Computed values

crystal  space group  system  functional  lowest direct exciton binding energy [eV]  E_X (lowest bright state) [eV]  optical absorption threshold at 10 per micron [eV]  R at 589 nm [%]  refractive index at a wavelength of 589 nm
AlSCl  R3m, no. 160  -0.8% uniaxial strain along [11-20]  HSE06+BSE  0.586  4.578  4.504  12.68  2.106